| compound | symmetry | case | method | result |
|---|---|---|---|---|
| WMoSe4 | P-3m1, no. 164 | neutral interstitial W (W_i), pure-element reservoirs, 36-atom supercell | rev-vdW-DF2 | formation energy 4.77 eV |
| FeNiC2O6 | R-3, no. 148 | - | GGA-PBEsol | density of states within about 0.4 eV of the Fermi energy 0.334 states/eV per atom; spin polarisation near the Fermi level -99.33 %; largest on-site spin moment 3.689 Bohr magnetons; mixing enthalpy with respect to R-3c FeCO3 and R-3c NiCO3 -10.60 meV/atom |